Calculated properties

| Formula | Symmetry | Functional | Remark | Calculated bandgap energy [eV] |
|---|---|---|---|---|
| RuWO4 (ruthenium tungsten oxide) | I4_1md | TPSS | doubtful: the gap is so narrow that the bands may be crossed or inverted | 0.1 |